Calculated properties

bromine abstraction from adsorbed Al(CH₃CH(CH₂)CH₃)2Br by the aluminum/scandium-terminated (111) face of Al₃Sc to leave Al(CH₃CH(CH₂)CH₃)2 and Br on the surface
functional: r2SCAN+rVV10//rev-vdW-DF2
remark: this method puts whole depositions too far uphill
reaction energy at infinite separation of the adsorbed species: -0.18 eV

*C₂H₆ → *C₂H₅ + *H on the Si/Ti-terminated Ti₅Si₃(0001) facet
functional: rev-vdW-DF2
remark: not checked against measurements; the program warned about an electronic state
reaction energy at infinite separation of the adsorbed species: -1.90 eV

BHCl₂* → BCl₂* + H* on W(110)
functional: RPBE//rev-vdW-DF2
remark: not checked against measurements
reaction energy at infinite separation of the adsorbed species: 0.12 eV

amorphous HfO₂ film surface with an areal OH density of 6.7/nm², reaction [C4H9S]* + MoO2Cl2 → Cl* + [C4H9S]MoO2Cl at a full inhibitor layer of butanethiol (bound by BuSH + OH* → C4H9S* + H2O; 3.3 per nm²), less one molecule per cell,, supercell area of 1.19 nm²
functional: HSE06-D3(BJ)//r2SCAN+rVV10
remark: not checked against measurements; one patch of a glass that a learned potential made
ΔE, separated reactants → adsorbed products: -1.17 eV
overall reaction energy, separated reactants to separated products: 0.25 eV